crystal  space group  theory  remark  result
Ca7Mn7O23SrTi  P1  r2SCAN+U  -  formation enthalpy -2.65 eV per atom
In3Na3S8Sn  R-3m  r2SCAN  -  shear modulus 28.5 GPa; modulus of elasticity 70.7 GPa; lateral contraction ratio ν 0.24; theoretical density 3.92 g/cm³; bulk modulus (K) 43.0 GPa; universal anisotropy index A^U 0.55
GdI6Na2Tl  C2  r2SCAN+rVV10  -  volume per atom 41.6 Å^3/atom
Y2Fe15Al2  R-3m  r2SCAN  -  average Bader charge of Y 1.65 e; average Bader charge of Fe -0.34 e; average Bader charge of Al 0.92 e
Ag2BaGaS4  I222  r2SCAN  -  worst-axis ρ_0λ 48.8 ×10⁻¹⁶ Ω m²
Li4FePtO6  C2  r2SCAN+U  -  formation enthalpy -1.71 eV per atom
NiPtGe  P4/nmm  r2SCAN  metallic, and in good metals electrons carry most of the heat  κ_e (Wiedemann–Franz, 300 K) 64 W m⁻¹ K⁻¹; ratio of bulk modulus to shear modulus 4.58; longitudinal wave velocity 4.44 km/s; shear wave velocity 1.83 km/s; mean sound speed 2.07 km/s; T_D 258 K; minimum lattice thermal conductivity κ_min 0.79 W m⁻¹ K⁻¹
Ag4Al3La2Zn  P-4m2  r2SCAN  -  imaginary part of the interband dielectric function at 0.5 eV 85; imaginary part of the interband dielectric function at 0.75 eV 43; imaginary part of the interband dielectric function at 1 eV 29; imaginary part of the interband dielectric function at 1.25 eV 20; imaginary part of the interband dielectric function at 1.5 eV 16; imaginary part of the interband dielectric function at 2 eV 15
HfNbPtTi  P4mm  r2SCAN  -  mean Hf Bader volume 14.8 Å^3; mean Ti Bader volume 11.3 Å^3; mean Nb Bader volume 20.5 Å^3; mean Pt Bader volume 23.8 Å^3
NbSe2Sn  P63/mmc  r2SCAN  -  average Bader charge of Sn 0.36 e; average Bader charge of Nb 1.39 e; average Bader charge of Se -0.87 e
LaMnO6SrTi  Pc  HSE06  -  maximum absolute site-projected moment within Mn spheres 3.27 μB
La3Rh2Ga2  Pbcm  r2SCAN  -  La 5d orbital occupancy per atom 2.1; barycentre of the filled part of the La 5d band referenced to the Fermi energy -2.09 eV; La 4f orbital occupancy per atom 0.2; barycentre of the filled part of the La 4f band referenced to the Fermi energy -1.61 eV; Rh 4d orbital occupancy per atom 8.3; barycentre of the filled part of the Rh 4d band referenced to the Fermi energy -2.47 eV
Al2CoLaMg  P4/mmm  r2SCAN  -  L* value 76; CIELAB a* (+ red, − green) -2; CIE b* 2; chroma C* 3
CeI6V  P-31m  HSE06  -  maximum absolute site-projected moment within V spheres 2.09 μB; maximum absolute site-projected moment within Ce spheres 0.94 μB
B2Co2N3Zr3  I4/mmm  r2SCAN  -  unsigned quadrupole coupling constant (QCC) of B 0.277 MHz; highest zero-field quadrupole resonance frequency of the B nuclei 0.138 MHz
Bi2Hf3ZnZr3  P-62m  r2SCAN  -  Hf 5d orbital occupancy per atom 3.2; barycentre of the filled part of the Hf 5d band referenced to the Fermi energy -1.55 eV; Zr 4d orbital occupancy per atom 3.2; barycentre of the filled part of the Zr 4d band referenced to the Fermi energy -1.58 eV; Zn 3d orbital occupancy per atom 9.9; barycentre of the filled part of the Zn 3d band referenced to the Fermi energy -7.25 eV
Au4GaSb  P-1  r2SCAN  -  hyperbolic window width 0.00 eV; mean interband ε″ (800–2500 nm) 56
MoSSe9Ta4  R3m  r2SCAN+rVV10  -  total spin mag. moment incl. SO coupling 2.37 μB per formula unit
F5KNbORb2  I4mm  r2SCAN  -  effective density of states in the valence band at room temperature 1.3e+21 cm^-3
BV2  I4/mcm  r2SCAN  -  average Bader charge of V 0.71 e; average Bader charge of B -1.43 e
CaF8Y2  P4/mmm  r2SCAN  -  E above hull 80 meV per atom; cohesive energy (E_coh) 5.92 eV per atom; theoretical density 3.88 g/cm³
BiRh8Y3  R3m  r2SCAN  -  Y 4d orbital occupancy per atom 2.0; barycentre of the filled part of the Y 4d band referenced to the Fermi energy -2.60 eV; Rh 4d orbital occupancy per atom 8.3; barycentre of the filled part of the Rh 4d band referenced to the Fermi energy -2.51 eV; Bi 6s orbital occupancy per atom 1.7; barycentre of the filled part of the Bi 6s band referenced to the Fermi energy -11.43 eV
In2SeTe2  I41md  r2SCAN+rVV10  elastically unstable  theoretical density 4.68 g/cm³
PtRh2  Pnma  r2SCAN  -  formation enthalpy -0.02 eV per atom